Computed values

Crystal  Symmetry  Theory  Effective mass of the hole polaron [m_e]
AgCu2PSe4  I-42m  DFT-r2SCAN  0.34
La3YO6  Ia-3  DFT-r2SCAN  4.2
SeS  P2₁2₁2₁, orthorhombic  r²SCAN+rVV10 and r²SCAN  1.5
SnBa₂CsS₄Cl  I4/mcm, tetragonal  r²SCAN+rVV10 and r²SCAN  4.3
CaMgSnO4  Imma  DFT-r2SCAN  8.7
AgInP2Se6  P-31c  r²SCAN+rVV10 and r²SCAN  2.1
Ag2InGaSe4  I-4  r²SCAN+rVV10 and r²SCAN  0.42
InAl3P4  P-43m  DFT-r2SCAN  0.70
wurtzite CdSe  P6₃mc, hexagonal  r²SCAN+rVV10 and r²SCAN  1.2
Ag₂GeS₃  Cmc2₁, orthorhombic  DFT-r2SCAN  1.3
BiCaO₃  R3, rhombohedral  DFT-r2SCAN  9.2
Sr6GaN5  P63/mcm  DFT-r2SCAN  5.1